Computed values

According to DFT-r2SCAN, InAsO4 (P3121) has an average volume per atom of 14.9 Å^3/atom. According to DFT (LDA), Au4Cu2Pd3Sn3 (P3m1) (remark: doubtful: it includes the strain energy of another functional's geometry) has a formation energy per atom of 0.10 eV atom⁻¹. At the DFT-PBE level, TaW (Cmmm) ((001) biaxial strain, ε = +2.4%) shows a DOS near E_F (about ±0.2 eV) of 0.741 states/eV per atom, a mean Fermi speed of 6.405 10⁵ m/s, an E_strained − E_unstrained of 17.86 meV atom⁻¹ and a mean in-plane stress (negative in compression) of 7.257 GPa. At the DFT-PBE level, HfIn2Si2Ta (P-3m1) shows a DOS near E_F (about ±0.2 eV) of 0.482 states/eV per atom. According to rev-vdW-DF2, SnTe2Zn (P-6m2) (remark: doubtful: the gap is so narrow that the bands may be crossed or inverted) has a calculated smallest valence-to-conduction band gap at the same k-point of 0.193 eV. According to DFT (LDA), CSi4 (Imma) has a DOS near E_F (about ±0.2 eV) of 0.136 states/eV per atom. At the DFT-r2SCAN level, MoNbCN (Pm) shows an average volume per atom of 10.7 Å^3/atom. According to DFT-PBEsol, KMgN2Sc (P-4m2) (+2.4% strain along [001], no Poisson relaxation) has a frequency of the lowest Γ-point optical mode (negative values denote imaginary frequencies) of 46.18 1/cm. At the PW91 level, CrInO3 (Pna21) ((100) biaxial strain, ε_∥ = +2.4%, ε_⊥ = 0) shows an electron effective mass m* of 0.34 m₀. According to PBE+D3(BJ), In3GaSe2S2 (P3m1) has a unit-cell parameter a of 3.874 Å, a lattice parameter c of 16.29 Å, a crystal density of 4.991 g/cm^3, an average distance from each atom to its closest neighbor of 2.553 Å, a shortest Ga nearest-neighbour distance of 2.440 Å and a maximum first-shell Ga–neighbour separation r_max of 2.618 Å. According to DFT-PBEsol, Hf2O9Pb3Zr (P4/mmm) has a formation energy per atom of -2.59 eV atom⁻¹. According to rev-vdW-DF2, Cr2GeO6Pb (P4mm) (in the PbTi2GeO6 lattice) has a net magnetization of 0.40 μ_B/atom. According to DFT-PBE, CdPbS2 (R3m) has a frequency of the lowest Γ-point optical mode (negative values denote imaginary frequencies) of 22.97 1/cm. According to DFT-PBEsol, Fe2O6SrTi (R32) has a formation energy per atom of -2.04 eV atom⁻¹. According to DFT-PBEsol, Ge2SeTe (R-3m) has a unit-cell parameter a of 4.054 Å, a lattice parameter c of 19.79 Å, a crystal density of 6.223 g/cm^3 and an average distance from each atom to its closest neighbor of 2.833 Å. According to DFT-r2SCAN, CoFe (Pm-3m) (remark: doubtful) has a mean Fermi speed of 5.355 10⁵ m/s.